Calculated properties

Hf2AuAl [I4/mmm] was studied in LAK, where its energy of formation equals -0.34 eV per atom.